Calculated properties

Q: What does r²SCAN give for LiAlSiS4 (Pc)?
A: The reflectance at 58.4 nm by TDDFT is 9.5 %, the reflectance at 30.4 nm by TDDFT is 0.21 %, the depth of absorption at 58.4 nm by TDDFT is 21.9 nm and the depth of absorption at 30.4 nm by TDDFT is 380.8 nm.

Q: What does r²SCAN give for Al6O3(PO4)4 (#5)?
A: The shear modulus is 37 GPa and the Young's modulus is 88 GPa.

Task: estimate the r2SCAN+U result for Cu6SnO8 (#225).
Answer: shear modulus 42 GPa and Young's modulus 115 GPa

Q: What does r2SCAN0 give for Tm10Zr4O23 (#38)?
A: The formation energy is -3.94 eV per atom.